Computed values

With r²SCAN+rVV10, we obtain for CaPb2S3 in Immm, orthorhombic a cell volume per atom of 25.2 A^3/atom.